First-principles data

| compound | symmetry | functional | bulk modulus [GPa] |
|---|---|---|---|
| Y4BiP2Se | P2/m | MACE-MPA-0 (machine-learned potential) | 75 |
| WZr4 | I4/m | GGA-PBEsol | 106 |
| Zn8Te7S | P3m1 | GGA-PBEsol | 52 |
| ZnMg2Pd9 | P-3m1 | PET-MAD-S 1.6 (machine-learned potential) | 132 |
| ZnCu2Cl4 | I-42m | r²SCAN | 26 |
| Ag2AsPN4 | I-4 | HSE | 169 |
| In3Ru2Ti3 | P-62m | PET-MAD-S 1.6 (machine-learned potential) | 126 |
| Cu2BaBP | I4mm | SevenNet-l3i5 (machine-learned potential) | 64 |
| Al10TaW | P312 | PET-OMat-S (machine-learned potential) | 112 |
| Ga3In3As4P2 | P3m1 | GGA-PBEsol | 64 |
| B2 PdCu | - | GGA-PBEsol | 188 |
| Ca3SeTe2 | P-3m1 | MACE-MPA-0 (machine-learned potential) | 38 |
| LiNaSe | P4/nmm | GGA-PBEsol | 32 |
| Hg3Se2Te | P3m1 | Stillinger-Weber (force field) | 47 |
| Al4In2P5As | P3m1 | PET-OMAD-S (machine-learned potential) | 74 |
| Li2ZrY | Fm-3m | SevenNet-l3i5 (machine-learned potential) | 40 |
| Li2GeMoN4 | I-4 | MACE-MPA-0 (machine-learned potential) | 75 |
| Ag2CaP | Cm | PET-OMat-S (machine-learned potential) | 53 |
| AlScPAs | Cc | GGA-PBEsol | 55 |
| SnSrP2O8 | P-3 | SevenNet-l3i5 (machine-learned potential) | 46 |
| TaWNb4 | Cmmm | PET-OMat-S (machine-learned potential) | 188 |
| AuBa2P | Fm-3m | GGA-PBEsol | 44 |
| PdAl | R-3m | GGA-PBEsol | 171 |
| YSc2AlN4 | R3m | PET-OMAD-S (machine-learned potential) | 196 |